DFT results

DFT (LDA) run on InGa5S6, two-dimensional structure (remark: doubtful: the cell and its end members may not have kept one structure) finished: energy of mixing from InS and GaS as such sheets = 9.576 meV/atom